| compound | symmetry | system | method | remark | result |
|---|---|---|---|---|---|
| Cd4BeZnSe2Te4 | P3m1 | - | PBEsol | - | ΔH_f -0.38 eV per atom |
| half-Heusler ZrPtGe | - | at the lattice parameters of TiPtGe | r2SCAN | without LO-TO splitting | highest-frequency Γ mode without LO–TO splitting 259 1/cm |